DFT results

Crystal; Case; Theory; 4th shortest Sc–O interatomic distance [Å]; Spring constant along the line from scandium to the 4th closest oxygen atom [eV/Å²]; 5th shortest Sc–O interatomic distance [Å]; Spring constant along the line from scandium to the 5th closest oxygen atom [eV/Å²]; 6th shortest Sc–O interatomic distance [Å]; Spring constant along the line from scandium to the 6th closest oxygen atom [eV/Å²]
α-aluminum(III) oxide; Sc(Al), q = -1, 1 unpaired spin; DFT-HSE06; 2.17; 5.2; 2.18; 5.9; 2.20; 5.3